First-principles data

| Compound | Space group | Case | Method | Result |
|---|---|---|---|---|
| Co5PtAl6 | Cmmm | - | LDA | calculated energy band gap 0.00 eV |
| intermetallic Rh4NiCu | P3m1 | uniaxially strained by -1.6% along [0001] | GGA-PBEsol | magnetic moment per atom 0.24 Bohr magnetons per atom |
| Nb2VSi2 (niobium vanadium silicide) | P4/mbm | - | SCAN+rVV10 | calculated energy band gap 0.00 eV |
| CdB2GeO6 | R-3 | - | MACE-MPA-0 (machine-learned potential) | formation energy -2.10 eV per atom |